Simulation summary

Task: estimate the LAK result for cubic Sn₃Pb [Pm-3m].
Answer: enthalpy of mixing ΔH_mix with respect to pure Fm-3m lead and Fm-3m tin -4.821 meV per atom